tetragonal Hf-Ta-Rh compound HfTaRh₆ (P4/mmm) by r²SCAN+SOC => formation energy -0.72 eV per atom
trigonal Cd₈SSe₇ (P3m1) by DFT (PBEsol) => calculated band gap 0.55 eV